In2Al2AsSb3 [P1] | PET-OMAD-S+D3(BJ) (machine-learned potential) | lowest optical phonon at the zone centre (negative if imaginary): 33.27 cm⁻¹
Zr3C2N [P-3m1, No. 164] | DFT (PBEsol) | lowest optical phonon at the zone centre (negative if imaginary): 143.7 cm⁻¹
SnGeSSe3 [Cm, No. 8] | PET-MAD-S 1.6+D3(BJ) (machine-learned potential) | lowest optical phonon at the zone centre (negative if imaginary): 46.66 cm⁻¹
ZrW2O8 [P-3m1, No. 164] | rVV10 | lowest optical phonon at the zone centre (negative if imaginary): 27.49 cm⁻¹
RhCu2In [I-4m2, No. 119] | DFT (PBEsol) | lowest optical phonon at the zone centre (negative if imaginary): 142.6 cm⁻¹
BaIrAlO6 [P312] | MACE-MPA-0+D3(BJ) (machine-learned potential) | lowest optical phonon at the zone centre (negative if imaginary): 80.54 cm⁻¹
ZrTaN3 [Pnma, No. 62] | DFT (PBEsol) | lowest optical phonon at the zone centre (negative if imaginary): 73.77 cm⁻¹
TlInF3 [I4/mmm, No. 139] | SevenNet-l3i5 (machine-learned potential) | lowest optical phonon at the zone centre (negative if imaginary): 15.86 cm⁻¹